First-principles data

Q: What does r2SCANh give for KCuS in Pnma?
A: The computed band gap is 2.68 eV.

Task: estimate the hybrid DFT (HSE06) result for scheelite-type CaZnF4.
Answer: computed band gap 7.76 eV

Q: What does hybrid DFT (HSE06) give for wolframite indium tantalate?
A: The computed band gap is 5.31 eV.

Task: estimate the hybrid DFT (HSE06) result for Rb2Cr2O7 (rubidium dichromate) in C2/c.
Answer: computed band gap 4.32 eV

Q: What does hybrid DFT (HSE06) give for La2InO2 in I4/mmm?
A: The computed band gap is 0.14 eV.

Task: estimate the GW (G0W0@r2SCAN) result for K2Ga3 in I4/mmm (start: r²SCAN).
Answer: computed band gap 0.87 eV

Task: estimate the r2SCAN+U result for KCrF3 in I4/mcm.
Answer: computed band gap 1.99 eV

Q: What does evGW0 give for MgZrO3 in R3c?
A: The computed band gap is 7.55 eV.